First-principles data

RbY4TaO9 [P21/m]
functional: a learned potential, on slabs that it relaxed and DFT didn't
average surface energy of the equilibrium crystal shape from slabs relaxed with a machine-learned potential rather than DFT: 0.84 J/m2
surface area share of the dominant form in the equilibrium morphology (slabs relaxed by ML potential, not DFT): 47 %
equilibrium morphology flatness from MLFF-optimised slabs without DFT re-optimisation: 1.48
equilibrium crystal shape (ECS) elongation from MLFF-relaxed slabs without DFT relaxation: 1.29
sphericity Ψ of the Wulff construction from slabs optimized with a machine-learned interatomic potential and not with DFT: 0.80

Cs2RbPd3In5 [P-3m1]
functional: a learned potential, on slabs that it relaxed and DFT didn't
average surface energy of the equilibrium crystal shape from slabs relaxed with a machine-learned potential rather than DFT: 0.15 J/m2
surface area share of the dominant form in the equilibrium morphology (slabs relaxed by ML potential, not DFT): 81 %
equilibrium morphology flatness from MLFF-optimised slabs without DFT re-optimisation: 7.56
equilibrium crystal shape (ECS) elongation from MLFF-relaxed slabs without DFT relaxation: 1
sphericity Ψ of the Wulff construction from slabs optimized with a machine-learned interatomic potential and not with DFT: 0.50